DFT results

compound	theory	remark	result
largely disordered RuY/a-ZrO2 stack, with 4.5 O/nm² at the interface	DFT-r2SCAN	a learned potential made the glass; this method failed its lab check	Φ_m,eff 3.471 eV
dinickel boride contact on germanium(111)	DFT-r2SCAN	-	γ_int 0.66 J m-2
lead(111)–lead fluoride (111) (fluorite structure) interface	r2SCAN+rVV10 with HSE06 band edges	-	E_c − E_F at the interface 1.90 eV
cubic LaPt2(100)/rhombohedral LaCuO2(01-12) contact	r2SCAN+rVV10 with HSE06 band edges	this method failed a lab check: a barrier's change between two metals on one substrate	E_c − E_F at the interface 1.22 eV; E_F − E_v at the interface 2.59 eV
I41/amd YSi2(001) on P4/mmm MnPt(001)	r2SCAN+rVV10	-	work of separation W_sep 4.80 J m-2; shortest interfacial contact distance 2.39 angstrom; work function difference (film minus the substrate) -0.65 eV
cubic silicon(110)/tetragonal zinc tin phosphide (110) interface	r2SCAN+rVV10	-	ideal work of separation 2.51 J m-2; shortest interfacial contact distance 2.28 angstrom; interfacial dipole shift 0.18 eV
bilayer with In2Se3-tet on top of zirconium trisulfide	r2SCAN+rVV10 with HSE06 band edges	-	electron barrier from the bottom layer into the top layer 0.607 eV
Fm-3m Co2FeAl(110) on P43212 Cu2S(100)	r2SCAN+rVV10	this method failed a lab check: work of separation	work of separation W_sep 2.08 J m-2
In0.9375Al0.0625As0.75P0.25/InAs0.4375P0.5625 on InAs(110)	HSE06 with spin–orbit coupling	-	electron barrier from the first layer into the second layer 0.028 eV; hole barrier from the first layer into the second layer 0.073 eV; computed E_g(first layer) 0.513 eV; computed E_g(second layer) 0.614 eV
tetragonal yttrium disilicide (001)/cubic LaCd(100) interface	r2SCAN+rVV10	-	work of separation W_sep 2.67 J m-2; shortest interfacial contact distance 3.19 angstrom; work function difference (film minus the substrate) 1.57 eV
a-Lu0.8Hf0.2O1.6 deposited on germanium	dielectric-dependent PBE0	a learned potential made the glass; this method failed its lab check	computed dielectric film band gap (E_g) 5.814 eV
rhenium diboride contact on InAlAs2(110)	r2SCAN with HSE06 band edges	this method failed its lab check	E_c − E_F at the interface 0.18 eV; E_F − E_v at the interface 1.18 eV